Computed values

PBEsol predicts that NiFe (#166) has a ρ_calc of 8.855 g/cm³, an average nearest-neighbour interatomic distance of 2.469 Å, an a-axis length of 2.469 Å, a c of 12.21 Å and a ⟨d⟩ from the Ni site to its 12 NNs of 2.477 Å. When NiFe (tetrataenite, P4/mmm) is measured, the density is 8.275 g/cm³ (calculated from cell).